DFT results

Ga2TeS (Pmn21, orthorhombic); PBEsol; theoretical band gap: 0.94 eV
Mg3Zn3GaAl3O12 (Cm); PBE; theoretical band gap: 2.42 eV